Simulation summary

formula  space group  system  functional  remark  result
PtPdB  P2/m  +1.5% equibiaxial strain in (001)  HSE06  -  calculated bandgap 0.00 eV
Mg4IrPtIn2  P-6m2  -  PBEsol  -  N(E) within ~0.2 eV of E$_{F}$ 0.511 states/eV per atom; G$_{Hill}$ 30.88 GPa; VRH Young's modulus 83.27 GPa; second-order elastic constant C$_{11}$ 161.6 GPa; second-order elastic constant C$_{12}$ 107.5 GPa; second-order elastic constant C$_{13}$ 40.78 GPa
Rh2CoPtAl4  R-3m  +1% biaxial strain in the (0001) plane  HSE06  doubtful  volume 13.4 Å^3/atom
Ga$_{3}$BP$_{4}$  I$\bar{4}$2m  6 GPa  PBEsol  -  calculated bandgap 0.98 eV
C$_{5}$H$_{5}$BrNO$_{4}$Re  P$\bar{1}$  2 GPa  r2SCAN+D3(BJ)  -  lowest zone-center optical phonon frequency (negative if imaginary) 29.03 cm^-1
Al$_{3}$N$_{2}$As  I$\bar{4}$m2  +1.5% equibiaxial strain in (001)  PET-OMAD-S (machine-learned potential)  -  E$_{strain}$ 2.600 meV/atom; average in-plane normal stress (+ tensile, − compressive) 1.944 GPa
Sn3Cl2Br4  P-3m1  -  rVV10  -  volume 32.8 Å^3/atom
Cu3Ga2Sb  P4/mmm  -  PET-OMAD-S (machine-learned potential)  doubtful: it relaxed to a cell whose proportions differ from the given one's by over 8%  ΔE$_{f}$ 0.09 eV/atom
cesium arsenate  Imm2  -  PBEsol  -  conduction-band effective mass 0.39 m_e
Ga$_{2}$AlLaO$_{6}$  R$\bar{3}$  -  PBEsol  -  hole conductivity effective mass (directional harmonic mean) 1.655 m_e
Al$_{3}$Ir$_{2}$RuSc$_{3}$  P$\bar{6}$2m  fixed Sc$_{3}$RuIr$_{2}$Ga$_{3}$ cell  r2SCAN  -  calculated bandgap 0.00 eV
CuIF$_{6}$  P3m1  -  PBEsol  -  N(E) within ~0.4 eV of E$_{F}$ 0.352 states/eV per atom; energy per atom referenced to the R$\bar{3}$ atomic arrangement 62.28 meV/atom